First-principles data

r2SCAN+rVV10 run on pristine a-HfO2 after substitution of S for 10.0 O/nm², reaction O(surface) + 1/2 S2(g) → S(surface) + 1/2 O2(g), in-plane supercell area: 1.20 nm2 (remark: not checked against measurements; a rebuilt layer, which a real surface needn't reach; one patch of a glass that a learned potential made; the slab may be too thin) finished: mean reaction energy (from zero up to this coverage) = 2.20 eV
r2SCAN+rVV10 run on initially bare Cu(111), after adsorbing 18.2 Br per nm², reaction HBr(g) → Br(surface) + 1/2 H2(g), 0.66 nm² cell (remark: this method missed its lab check; a rebuilt layer, which a real surface needn't reach) finished: mean reaction energy (from zero up to this coverage) = -0.64 eV
RPBE//r2SCAN+rVV10 run on initially bare Al(111), after adsorbing 4.8 N per nm², reaction N(g) → N(surface), 0.83 nm² cell (remark: r2SCAN+rVV10 missed its lab check; a rebuilt layer, which a real surface needn't reach) finished: mean reaction energy (from zero up to this coverage) = -6.04 eV
HSE06//r2SCAN+rVV10 run on originally adsorbate-free Si(100) with buckled dimer rows in p(2×2) order, with 10.2 Br nm⁻² added by adsorption, reaction 1/2 Br2(g) → Br(surface), in-plane supercell area: 1.18 nm2 (remark: r2SCAN+rVV10 missed its lab check on metals; a rebuilt layer, which a real surface needn't reach) finished: mean reaction energy (from zero up to this coverage) = -1.68 eV, mean reaction energy (from 8.5 per nm² up to this coverage) = -1.21 eV